DFT results

[GGA-PBEsol] CoCu (11-20) [No. 166], 6.1 Å thick: work function Φ = 4.61 eV